Relaxed structures from a DFT study of N on O's site next to Y on Hf's site in HfSiO4 (I41/amd)

They can include metastable forms and reference structures, such as a clean host or a free molecule. Learned potentials proposed many of the starting structures, and made any amorphous part.

A periodic cell (Hf29NO119Si30Y, charge -2), relaxed in DD-r2SCAN (26.9% exact exchange):
180
Lattice="9.8282 3.2761 8.9057 3.2761 -9.8282 -8.9057 -3.2761 9.8282 -8.9057" pbc="T T T"
O 0.029 1.215 -15.894
Si 0.007 -0.001 -14.841
O 1.207 -3.289 -14.429
O 1.209 0.005 -13.767
Hf 3.28 0.001 -13.36
Si -0.005 3.278 -13.356
O 3.251 2.067 -12.952
O 3.265 -2.069 -12.943
O -0.022 2.068 -12.294
O -0.028 4.489 -12.295
Si 3.277 -3.275 -11.875
Hf 0 0.002 -11.878
Si 3.221 3.273 -11.876
O 2.065 0.004 -11.453
O 4.472 -0.014 -11.466
O -2.064 6.559 -11.457
O 2.076 -3.264 -10.804
O 4.482 -3.283 -10.808
O 4.354 3.239 -10.762
O 1.985 3.285 -10.843
Si 3.278 -6.55 -10.385
Si 3.275 -0.002 -10.388
Hf -0.019 3.278 -10.384
Y 6.552 3.315 -10.443
O 6.554 1.107 -10.006
O -0.001 1.212 -9.975
O -0.011 5.346 -9.97
O 6.548 -1.282 -9.936
O 3.283 -7.751 -9.309
O 3.276 -5.341 -9.315
O 3.286 -1.212 -9.323
O 3.254 1.193 -9.309
O 3.267 5.353 -9.311
Hf 3.273 -3.277 -8.903
Si 0.006 0.002 -8.913
Si 6.551 -0.043 -8.909
Hf 3.287 3.272 -8.91
Hf 9.815 3.273 -8.909
Si -0.001 6.551 -8.904
O 5.337 -3.308 -8.484
O 1.221 -3.232 -8.475
O 1.202 3.273 -8.496
O 5.289 3.28 -8.381
O 7.812 3.279 -8.381
O 5.345 -6.553 -7.838
O 1.207 -0.007 -7.839
O 5.345 -0.008 -7.833
O 7.757 -0.017 -7.832
O -1.207 6.542 -7.837
O 1.205 6.56 -7.838
Hf 3.274 -6.555 -7.412
Si 6.546 -3.286 -7.419
Hf 3.276 0.003 -7.418
Si 0.004 3.278 -7.421
Si 6.551 3.281 -7.403
Hf 3.277 6.547 -7.417
O 3.274 -4.483 -6.999
O 3.29 -2.068 -7.001
O 3.244 2.06 -6.989
O 9.857 2.059 -6.988
O 3.241 4.492 -6.986
O 6.553 -4.489 -6.351
O 6.526 -2.069 -6.366
O -0.001 2.069 -6.358
O 0.026 4.49 -6.362
O -0.015 8.614 -6.358
O 6.552 2.069 -6.325
O 6.55 4.489 -6.321
Hf 6.569 -6.556 -5.94
Si 3.282 -3.275 -5.933
Hf 6.555 0.001 -5.94
Si 3.262 3.275 -5.934
Hf -0.003 6.548 -5.937
Hf 6.55 6.556 -5.928
O 4.479 -6.545 -5.516
O 2.074 -0.011 -5.518
O 4.488 0.004 -5.526
O 8.623 -0.002 -5.522
O 4.479 6.549 -5.507
O 8.617 6.55 -5.514
O 2.064 6.564 -5.518
O 2.071 -3.269 -4.869
O 4.487 -3.282 -4.866
O 8.593 -3.193 -4.916
O 2.062 3.27 -4.857
O 4.477 3.277 -4.871
O 8.623 3.28 -4.871
O 2.054 9.778 -4.893
Si 3.284 -0.003 -4.456
Hf 6.55 3.277 -4.455
Hf 6.572 -3.278 -4.449
Si 9.829 -0.011 -4.448
Hf -0.02 3.275 -4.447
Si 3.269 6.554 -4.447
O 6.533 -5.35 -4.045
O 6.54 -1.201 -4.042
O 0.022 1.205 -4.046
O 6.555 1.21 -4.028
O 6.548 5.345 -4.023
O 0.017 5.35 -4.04
O 6.555 7.76 -4.033
N 9.83 -5.271 -3.475
O 3.304 -1.213 -3.392
O 9.829 -1.189 -3.367
O 3.304 1.207 -3.394
O 9.831 1.225 -3.408
O 3.267 5.336 -3.391
O 3.27 7.751 -3.375
Hf 9.827 -3.38 -2.965
Hf 3.278 -3.277 -2.971
Si 0.055 0 -2.97
Si 6.558 -0.001 -2.969
Hf 3.272 3.269 -2.973
Si 6.544 6.555 -2.963
Hf 3.276 9.846 -2.965
O 7.735 -3.249 -2.561
O 11.92 -3.247 -2.559
O 5.343 3.278 -2.552
O 7.758 3.277 -2.551
O 5.356 9.816 -2.562
O 5.331 -3.284 -2.541
O 1.219 3.269 -2.538
O 1.291 0.006 -1.938
O 5.355 -0.005 -1.898
O 7.76 0.011 -1.899
O 5.336 6.546 -1.9
O 7.747 6.556 -1.894
Si 6.548 -3.276 -1.483
Hf 3.296 -0.004 -1.48
Hf 9.831 0.004 -1.503
Si 6.55 3.277 -1.484
Hf 3.271 6.537 -1.487
Si 6.554 9.827 -1.486
O 3.279 -2.072 -1.066
O 3.281 2.061 -1.069
O 9.837 2.08 -1.082
O 3.269 4.472 -1.075
O 9.824 -4.364 -1.028
O 9.831 -1.956 -0.976
O 6.552 -2.067 -0.416
O 6.547 2.066 -0.422
O 6.552 4.486 -0.421
O 6.546 8.613 -0.428
O 6.573 11.021 -0.403
Si 9.828 -3.193 0.032
Hf 6.562 -0.003 0.005
Si 3.27 3.269 -0.005
Hf 6.544 6.549 0.011
O 2.072 -0.003 0.41
O 4.488 -0.009 0.422
O 8.619 0.04 0.429
O 4.48 6.527 0.423
O 8.616 6.555 0.425
O 4.482 3.276 1.048
O 8.622 3.277 1.045
O 8.62 -3.237 1.107
O 11.036 -3.241 1.105
Si 3.272 -0.006 1.482
Si 9.834 0.015 1.484
Hf 6.552 3.265 1.491
Hf 6.55 9.825 1.485
O 6.554 -1.219 1.891
O 6.546 1.184 1.888
O 6.553 5.347 1.907
O 6.547 7.758 1.873
O 3.272 1.201 2.547
O 9.842 -1.195 2.551
O 9.833 1.213 2.56
Si 6.551 -0.016 2.966
Hf 9.812 3.278 2.966
Si 6.552 6.565 2.97
O 5.343 3.22 3.321
O 7.76 3.22 3.32
O 7.77 -0.047 4.014
O 7.788 6.637 3.988
Hf 9.823 0.007 4.449
Si 6.552 3.284 4.429
O 9.85 2.07 4.863
O 6.55 1.97 5.378
O 8.75 3.245 7.051

A periodic cell (Hf29NO119Si30Y, net moment 2 μB), relaxed in r2SCAN:
180
Lattice="9.8719 3.2906 8.956 3.2906 -9.8719 -8.956 -3.2906 9.8719 -8.956" pbc="T T T"
O 0.025 1.222 -15.998
Si 0.007 0.004 -14.928
O 1.219 -3.282 -14.508
O 1.218 0.012 -13.845
Hf 3.291 -0.003 -13.435
Si -0.019 3.301 -13.438
O 3.288 -2.079 -13.017
O 3.267 2.074 -13.025
O -0.025 2.088 -12.365
O -0.024 4.515 -12.364
Si 3.289 -3.291 -11.94
Hf 0.005 0.03 -11.947
Si 3.239 3.289 -11.946
O 2.077 0.009 -11.521
O 4.503 -0.017 -11.532
O -2.077 6.584 -11.519
O 2.074 -3.279 -10.865
O 4.502 -3.302 -10.865
O 2.017 3.289 -10.884
O 4.426 3.321 -10.864
Si 3.291 -6.581 -10.447
Si 3.295 0 -10.449
Y 6.58 3.246 -10.366
Hf -0.019 3.302 -10.446
O 6.582 -1.307 -10.009
O 6.586 1.079 -10.045
O 0.003 1.235 -10.034
O -0.008 5.368 -10.03
O 3.297 -7.79 -9.367
O 3.285 -5.364 -9.375
O 3.297 -1.215 -9.373
O 3.299 1.213 -9.372
O 3.278 5.369 -9.365
Hf 3.293 -3.29 -8.953
Si 0.01 0.026 -8.957
Hf 3.289 3.291 -8.957
Si -0.002 6.579 -8.953
Si 6.587 -0.086 -8.944
O 1.218 -3.261 -8.535
O 5.364 -3.322 -8.53
O 1.208 3.296 -8.538
O 5.321 3.281 -8.425
O 7.84 3.282 -8.425
O 5.36 -6.588 -7.881
O 1.222 0.009 -7.879
O 5.374 -0.041 -7.867
O 7.799 -0.044 -7.864
O -1.217 6.573 -7.878
O 1.211 6.581 -7.877
Hf 3.279 -6.583 -7.466
Si 6.582 -3.311 -7.46
Hf 3.304 -0.001 -7.463
Si -0.004 3.292 -7.462
Hf 3.287 6.57 -7.463
Si 6.58 3.284 -7.416
O 3.279 -4.507 -7.047
O 3.294 -2.077 -7.046
O 3.265 2.063 -7.037
O 9.901 2.07 -7.035
O 3.263 4.504 -7.036
O 6.587 -4.522 -6.382
O 6.587 -2.097 -6.381
O -0.007 2.075 -6.389
O -0.006 4.502 -6.38
O 6.578 4.507 -6.351
O -0.003 8.652 -6.387
O 6.583 2.062 -6.349
Hf 6.55 -6.595 -5.981
Si 3.285 -3.292 -5.972
Hf 0.03 -0.002 -5.98
Hf 6.586 -0.009 -5.962
Si 3.287 3.283 -5.971
Hf 0.001 6.581 -5.97
Hf 6.574 6.58 -5.968
O 4.49 -6.572 -5.554
O 2.09 -0.013 -5.551
O 4.516 -0.007 -5.554
O 2.071 6.577 -5.552
O 4.5 6.572 -5.555
O 8.645 6.585 -5.561
O 8.661 0.017 -5.55
O 2.073 -3.287 -4.894
O 4.502 -3.299 -4.898
O 8.659 -3.294 -4.881
O 2.075 3.28 -4.889
O 4.503 3.283 -4.896
O 8.661 3.298 -4.899
O 2.074 9.853 -4.903
Hf 6.566 -3.299 -4.479
Si 3.306 -0.01 -4.477
Si 9.877 0.05 -4.484
Hf 0.011 3.29 -4.477
Hf 6.583 3.288 -4.471
Si 3.287 6.565 -4.481
O 6.57 -5.373 -4.075
O 6.591 -1.221 -4.058
O 0.012 1.211 -4.078
O -0.004 5.365 -4.058
O 6.577 5.366 -4.051
O 6.576 7.795 -4.063
O 6.587 1.21 -4.047
N 9.872 -5.238 -3.673
O 3.314 -1.225 -3.405
O 9.875 -1.155 -3.397
O 3.31 1.207 -3.407
O 9.877 1.255 -3.405
O 3.287 5.347 -3.41
O 3.289 7.774 -3.402
Hf 3.284 -3.291 -2.983
Si 0.048 0.001 -2.99
Si 6.592 -0.006 -2.981
Hf 3.291 3.272 -2.991
Si 6.572 6.583 -2.983
Hf 3.291 9.829 -2.968
Hf 9.869 -3.151 -2.931
O 5.363 -3.304 -2.57
O 7.79 -3.276 -2.569
O 11.949 -3.272 -2.57
O 1.213 3.279 -2.57
O 5.365 3.286 -2.57
O 7.8 3.294 -2.57
O 5.37 9.853 -2.573
O 1.271 -0.006 -1.928
O 5.38 -0.012 -1.904
O 7.807 0.003 -1.906
O 5.359 6.573 -1.906
O 7.782 6.59 -1.904
Si 6.575 -3.295 -1.491
Hf 3.307 -0.011 -1.489
Hf 9.877 0.061 -1.481
Si 6.583 3.29 -1.503
Hf 3.286 6.539 -1.496
Si 6.578 9.87 -1.49
O 9.867 -4.398 -1.13
O 3.296 -2.081 -1.073
O 3.288 2.06 -1.079
O 9.882 2.106 -1.078
O 3.278 4.481 -1.084
O 9.869 -1.993 -1.044
O 6.581 -2.078 -0.42
O 6.584 2.074 -0.427
O 6.582 4.503 -0.425
O 6.577 8.654 -0.412
O 6.576 11.083 -0.413
Si 9.866 -3.246 -0.002
Hf -0.001 0.004 -0.002
Hf 6.585 -0.011 0.001
Si 3.281 3.272 -0.005
Hf 6.575 6.583 0.001
O 2.079 -0.009 0.413
O 4.511 -0.007 0.422
O 8.658 0.032 0.423
O 4.509 6.546 0.426
O 8.646 6.583 0.425
O 8.653 -3.281 1.075
O 11.079 -3.282 1.073
O 4.501 3.283 1.057
O 8.662 3.303 1.06
Hf 6.581 3.278 1.441
Si 3.289 -0.009 1.491
Si 9.875 0.01 1.496
Hf 6.582 9.875 1.495
O 6.586 -1.226 1.903
O 6.58 1.203 1.903
O 6.581 5.345 1.922
O 6.578 7.787 1.921
O 9.872 -1.211 2.563
O 3.285 1.207 2.564
O 9.879 1.219 2.573
Si 6.581 -0.017 2.981
Si 6.58 6.567 2.988
O 5.347 3.219 3.347
O 7.814 3.219 3.348
O 7.798 -0.016 4.055
O 7.793 6.581 4.073
Si 6.58 3.132 4.363
Hf 9.87 0 4.478
O 9.89 2.075 4.891
O 6.58 2.033 5.501
O 8.733 3.327 7.048

A periodic cell (Hf29NO119Si30Y, charge -1, net moment 1 μB), relaxed in r2SCAN:
180
Lattice="9.8719 3.2906 8.956 3.2906 -9.8719 -8.956 -3.2906 9.8719 -8.956" pbc="T T T"
O 0.026 1.222 -15.991
Si 0.006 0.001 -14.927
O 1.217 -3.294 -14.511
O 1.216 0.006 -13.844
Hf 3.293 -0.002 -13.437
Si -0.012 3.297 -13.435
O 3.282 -2.078 -13.019
O 3.26 2.073 -13.027
O -0.024 2.081 -12.364
O -0.026 4.513 -12.364
Si 3.29 -3.29 -11.942
Hf 0.001 0.017 -11.946
Si 3.231 3.288 -11.947
O 2.072 0.005 -11.52
O 4.496 -0.018 -11.534
O -2.072 6.585 -11.522
O 2.078 -3.279 -10.865
O 4.502 -3.3 -10.866
O 2.002 3.295 -10.894
O 4.399 3.292 -10.849
Si 3.291 -6.583 -10.445
Si 3.291 -0.002 -10.449
Hf -0.021 3.298 -10.443
Y 6.58 3.291 -10.443
O 6.585 1.095 -10.059
O 6.579 -1.301 -9.999
O -0.002 1.228 -10.033
O -0.007 5.368 -10.03
O 3.298 -7.789 -9.362
O 3.284 -5.364 -9.374
O 3.297 -1.217 -9.374
O 3.284 1.208 -9.368
O 3.28 5.372 -9.363
Hf 3.291 -3.291 -8.954
Si 6.583 -0.063 -8.954
Si 0.005 0.016 -8.959
Hf 3.298 3.289 -8.96
Si -0.001 6.581 -8.955
O 1.222 -3.256 -8.532
O 5.361 -3.325 -8.532
O 1.21 3.291 -8.542
O 5.316 3.29 -8.433
O 7.844 3.291 -8.433
O 5.364 -6.583 -7.88
O 1.217 0.003 -7.88
O 5.369 -0.021 -7.873
O 7.795 -0.029 -7.87
O -1.215 6.573 -7.88
O 1.213 6.588 -7.88
Hf 3.284 -6.584 -7.459
Si 6.578 -3.305 -7.461
Hf 3.297 0.002 -7.463
Si 0.002 3.293 -7.464
Hf 3.29 6.574 -7.462
Si 6.58 3.292 -7.435
O 3.284 -4.505 -7.045
O 3.298 -2.076 -7.045
O 3.264 2.066 -7.035
O 9.899 2.068 -7.034
O 3.261 4.51 -7.032
O 6.587 -4.514 -6.382
O 6.566 -2.084 -6.393
O -0.006 2.078 -6.39
O 6.582 2.072 -6.357
O 0.016 4.509 -6.39
O 6.579 4.511 -6.357
O -0.012 8.651 -6.391
Hf 6.575 -6.59 -5.977
Si 3.291 -3.291 -5.97
Hf 0.006 0 -5.976
Hf 6.584 -0.001 -5.971
Si 3.283 3.287 -5.97
Hf -0.001 6.58 -5.971
Hf 6.576 6.584 -5.965
O 4.496 -6.571 -5.551
O 2.085 -0.009 -5.551
O 4.513 0 -5.558
O 8.66 0.007 -5.553
O 2.071 6.585 -5.553
O 8.65 6.581 -5.554
O 4.501 6.574 -5.548
O 2.077 -3.286 -4.895
O 4.506 -3.298 -4.896
O 8.642 -3.225 -4.907
O 2.073 3.281 -4.887
O 4.501 3.287 -4.896
O 8.659 3.296 -4.898
O 2.065 9.827 -4.915
Hf 6.586 -3.293 -4.481
Si 3.303 -0.006 -4.48
Si 9.875 0.019 -4.48
Hf -0.006 3.292 -4.479
Hf 6.581 3.291 -4.476
Si 3.285 6.572 -4.477
O 6.572 -5.372 -4.073
O 6.58 -1.214 -4.061
O 0.011 1.212 -4.075
O 6.585 1.215 -4.052
O 0.006 5.367 -4.06
O 6.582 7.794 -4.061
O 6.577 5.366 -4.049
N 9.872 -5.291 -3.536
O 3.318 -1.222 -3.409
O 9.874 -1.177 -3.391
O 3.315 1.211 -3.409
O 9.875 1.242 -3.414
O 3.283 5.35 -3.41
O 3.287 7.777 -3.396
Hf 3.29 -3.291 -2.987
Hf 9.871 -3.245 -2.955
Si 0.058 0 -2.991
Si 6.589 -0.001 -2.984
Hf 3.288 3.278 -2.99
Si 6.572 6.583 -2.981
Hf 3.291 9.856 -2.976
O 5.363 -3.302 -2.567
O 7.788 -3.283 -2.573
O 11.954 -3.281 -2.571
O 1.216 3.28 -2.564
O 5.365 3.29 -2.567
O 7.797 3.294 -2.567
O 5.375 9.854 -2.578
O 1.288 0 -1.938
O 5.379 -0.005 -1.905
O 7.803 0.009 -1.909
O 5.359 6.573 -1.907
O 7.782 6.586 -1.902
Si 6.578 -3.294 -1.492
Hf 3.31 -0.007 -1.489
Hf 9.876 0.037 -1.495
Si 6.581 3.292 -1.494
Hf 3.286 6.552 -1.496
Si 6.582 9.87 -1.494
O 9.868 -4.383 -1.077
O 3.297 -2.079 -1.075
O 3.293 2.064 -1.077
O 9.879 2.097 -1.081
O 3.281 4.487 -1.083
O 9.872 -1.981 -1.031
O 6.585 -2.075 -0.424
O 6.58 2.075 -0.421
O 6.581 4.506 -0.417
O 6.576 8.652 -0.421
O 6.588 11.078 -0.412
Hf 13.153 -6.582 -0.004
Si 9.869 -3.22 0.016
Hf 6.588 -0.005 0.003
Si 3.285 3.278 -0.004
Hf 6.574 6.581 0.01
O 2.078 -0.006 0.411
O 4.51 -0.008 0.422
O 8.658 0.032 0.425
O 4.505 6.55 0.425
O 8.65 6.585 0.426
O 8.655 -3.255 1.096
O 11.084 -3.258 1.094
O 4.503 3.287 1.06
O 8.659 3.298 1.061
Si 3.286 -0.007 1.49
Si 9.876 0.012 1.494
Hf 6.581 3.282 1.478
Hf 6.58 9.87 1.492
O 6.583 -1.225 1.897
O 6.578 1.198 1.902
O 6.582 5.359 1.929
O 6.577 7.79 1.898
O 9.882 -1.206 2.566
O 3.285 1.208 2.563
O 9.878 1.221 2.573
Si 6.58 -0.018 2.982
Si 6.581 6.587 2.996
O 5.353 3.228 3.355
O 7.809 3.228 3.355
O 7.804 -0.042 4.043
O 7.811 6.649 4.047
Si 6.581 3.219 4.418
Hf 9.868 0.002 4.475
O 9.898 2.075 4.888
O 6.58 1.98 5.442
O 8.762 3.298 7.063

A periodic cell (Hf29NO119Si30Y, charge -2), relaxed in r2SCAN:
180
Lattice="9.8719 3.2906 8.956 3.2906 -9.8719 -8.956 -3.2906 9.8719 -8.956" pbc="T T T"
O 0.029 1.223 -15.986
Si 0.007 -0.001 -14.925
O 1.215 -3.304 -14.512
O 1.217 0.005 -13.843
Hf 3.295 0.001 -13.436
Si -0.005 3.292 -13.431
O 3.279 -2.076 -13.018
O 3.266 2.074 -13.027
O -0.023 2.075 -12.362
O -0.029 4.511 -12.363
Si 3.291 -3.29 -11.942
Hf 0 0.002 -11.945
Si 3.234 3.288 -11.944
O 2.072 0.004 -11.52
O 4.494 -0.014 -11.533
O -2.071 6.589 -11.523
O 2.084 -3.278 -10.863
O 4.504 -3.298 -10.867
O 1.99 3.3 -10.903
O 4.375 3.254 -10.822
Y 6.581 3.33 -10.501
Si 3.293 -6.579 -10.444
Si 3.29 -0.002 -10.447
Hf -0.02 3.292 -10.442
O 6.584 1.113 -10.064
O 6.577 -1.291 -9.993
O -0.002 1.22 -10.033
O -0.012 5.367 -10.029
O 3.298 -7.787 -9.36
O 3.289 -5.363 -9.366
O 3.301 -1.219 -9.374
O 3.268 1.201 -9.36
O 3.282 5.374 -9.362
Hf 3.288 -3.291 -8.953
Si 0.006 0.002 -8.963
Si 6.58 -0.045 -8.959
Hf 3.302 3.287 -8.96
Hf 9.858 3.288 -8.959
Si -0.002 6.581 -8.955
O 5.359 -3.323 -8.534
O 1.229 -3.244 -8.524
O 1.21 3.288 -8.546
O 5.311 3.295 -8.431
O 7.848 3.294 -8.431
O 5.366 -6.582 -7.88
O 1.215 -0.007 -7.881
O 5.366 -0.007 -7.875
O 7.793 -0.016 -7.874
O -1.215 6.571 -7.879
O 1.212 6.59 -7.881
Hf 3.289 -6.584 -7.454
Si 6.575 -3.301 -7.461
Hf 3.291 0.003 -7.459
Si 0.004 3.293 -7.464
Hf 3.292 6.576 -7.459
Si 6.58 3.296 -7.444
O 3.288 -4.505 -7.04
O 3.305 -2.075 -7.042
O 3.259 2.068 -7.03
O 9.901 2.066 -7.03
O 3.256 4.514 -7.027
O 6.582 -4.511 -6.385
O 6.556 -2.076 -6.4
O -0.001 2.076 -6.392
O 6.581 2.076 -6.359
O 0.026 4.512 -6.396
O 6.579 4.511 -6.356
O -0.016 8.65 -6.392
Hf 6.598 -6.585 -5.974
Si 3.296 -3.289 -5.967
Hf 6.584 0.001 -5.974
Si 3.277 3.29 -5.967
Hf -0.004 6.577 -5.97
Hf 6.579 6.585 -5.961
O 2.081 -0.011 -5.55
O 4.51 0.005 -5.559
O 8.659 -0.003 -5.555
O 2.071 6.593 -5.551
O 4.501 -6.574 -5.548
O 4.501 6.579 -5.54
O 8.653 6.579 -5.547
O 2.078 -3.283 -4.895
O 4.509 -3.297 -4.891
O 8.629 -3.209 -4.941
O 2.07 3.285 -4.882
O 4.499 3.292 -4.897
O 8.659 3.294 -4.897
O 2.061 9.822 -4.919
Hf 6.601 -3.293 -4.475
Si 3.299 -0.003 -4.481
Si 9.873 -0.012 -4.473
Hf -0.02 3.29 -4.472
Hf 6.58 3.292 -4.48
Si 3.283 6.584 -4.472
O 6.564 -5.371 -4.069
O 6.569 -1.209 -4.067
O 0.02 1.212 -4.071
O 6.584 1.218 -4.053
O 0.017 5.372 -4.064
O 6.585 7.797 -4.059
O 6.577 5.367 -4.048
N 9.873 -5.295 -3.493
O 3.32 -1.221 -3.41
O 9.873 -1.197 -3.384
O 3.32 1.215 -3.411
O 9.874 1.233 -3.426
O 3.282 5.358 -3.409
O 3.285 7.788 -3.392
Hf 9.871 -3.398 -2.981
Hf 3.293 -3.291 -2.988
Si 0.056 0 -2.987
Si 6.587 -0.001 -2.986
Hf 3.286 3.283 -2.99
Si 6.573 6.584 -2.981
Hf 3.291 9.89 -2.982
O 5.353 -3.299 -2.557
O 7.772 -3.264 -2.577
O 11.971 -3.262 -2.575
O 1.226 3.284 -2.554
O 5.365 3.292 -2.568
O 7.795 3.291 -2.567
O 5.377 9.859 -2.578
O 1.3 0.006 -1.948
O 5.377 -0.005 -1.907
O 7.796 0.012 -1.908
O 5.358 6.575 -1.909
O 7.783 6.585 -1.903
Si 6.577 -3.29 -1.492
Hf 3.311 -0.004 -1.488
Hf 9.875 0.004 -1.512
Si 6.579 3.291 -1.492
Hf 3.285 6.565 -1.495
Si 6.583 9.871 -1.495
O 3.294 -2.079 -1.074
O 3.296 2.068 -1.077
O 9.88 2.087 -1.09
O 3.283 4.493 -1.083
O 9.868 -4.384 -1.037
O 9.875 -1.96 -0.981
O 6.582 -2.074 -0.417
O 6.576 2.074 -0.422
O 6.581 4.508 -0.421
O 6.575 8.65 -0.428
O 6.602 11.072 -0.404
Si 9.872 -3.206 0.032
Hf 6.592 -0.002 0.004
Si 3.285 3.284 -0.004
Hf 6.573 6.578 0.01
O 2.079 -0.003 0.411
O 4.51 -0.009 0.423
O 8.654 0.042 0.431
O 4.502 6.555 0.424
O 8.652 6.584 0.426
O 8.656 -3.253 1.114
O 11.088 -3.257 1.113
O 4.504 3.29 1.056
O 8.658 3.291 1.054
Si 3.286 -0.006 1.49
Si 9.877 0.016 1.492
Hf 6.581 3.28 1.498
Hf 6.579 9.869 1.494
O 6.583 -1.227 1.9
O 6.574 1.192 1.897
O 6.582 5.368 1.916
O 6.576 7.795 1.882
O 9.885 -1.203 2.566
O 3.286 1.208 2.563
O 9.877 1.221 2.577
Si 6.58 -0.016 2.982
Hf 9.855 3.292 2.983
Si 6.581 6.594 2.987
O 5.364 3.235 3.339
O 7.797 3.234 3.338
O 7.807 -0.047 4.038
O 7.825 6.664 4.013
Hf 9.867 0.007 4.473
Si 6.581 3.298 4.455
O 9.892 2.077 4.888
O 6.58 1.977 5.411
O 8.787 3.26 7.092
